Computed values

crystal & space group & theory & result \\
\hline
TlHgBr2F & P2_1/m & r²SCAN+rVV10 & mean atoms-in-molecules (AIM) charge on Tl 0.80 e; mean atoms-in-molecules (AIM) charge on Hg 0.86 e; mean atoms-in-molecules (AIM) charge on Br -0.45 e; mean atoms-in-molecules (AIM) charge on F -0.76 e \\
Hf2Zr & I4/mmm & r²SCAN & avg. Bader vol. (Hf) 23.2 Å^3; avg. Bader vol. (Zr) 21.4 Å^3 \\
TiTaCrMn & F-43m & r²SCAN & DOS at E_F with SOC 0.90 per eV per atom; cohesive energy including spin-orbit coupling 4.73 eV/atom \\
Ca3CoMnO6 & C2/c & HSE06 & max abs(m) in Mn atomic spheres 2.60 μ_B; max abs(m) in Co atomic spheres 2.58 μ_B \\